First-principles data

aminated m-HfO2(001) with 3.8 bridging NH2/nm² and 3.8 bridging OH/nm², reaction MoOCl4 → MoOCl3* + Cl*, cell footprint 1.06 nm²
functional: r2SCAN+rVV10
remark: not checked against measurements; the slab has a lower form
reaction energy before product desorption, relative to the separated reactants: -1.74 eV